Computed values

With HSE06 on r2SCAN geometries, we obtain for an O atom (bonded to 1 In, 1 Ga and 1 Zn at 1.91 to 2.08 Å) in amorphous InGaZnO₄ generated with a cooling rate of 270 K/ps (defect-free, melt-quenched sample 5) (remark: such values missed their lab check; a learned potential made the glass) a nuclear quadrupole coupling constant C_Q of ¹⁷O of -3.74 MHz.